DFT results

Crystal & Symmetry & Functional & Remark & Result \\
\hline
ordered Sn0.375Si0.625 & P-43m, No. 215 & HSE06 & without LO-TO splitting & highest-frequency Γ mode without LO–TO splitting 438 cm⁻¹ \\
ZrAg2In & F-43m, No. 216 & RPA@r²SCAN & - & heat of formation -0.09 eV per atom \\